DFT results

Calculations on the band of the antisymmetric N-C stretch of CH3 bonded to N (mixed with the rock of CH3 bonded to N; the lower in wavenumber of 2 such; one mode per cell) at the reacting site after the step O-H* + HfCp(NMe2)3 → O-Hf(C5H5)(NMe2)2* + HNMe2 on Q³ α-cristobalite SiO2(101) surface (4.9 SiOH nm⁻²) (computational cell 1.6 nm² in area) with rev-vdW-DF2 (remark: not checked against measurements; the product may have lower forms) yield an integrated IR absorption intensity per cell, polarised along the surface normal of 0.9 km/mol.